Simulation summary

At the r2SCAN level, PdCu6Zn [P-6m2, #187] shows a bulk modulus of 159 GPa.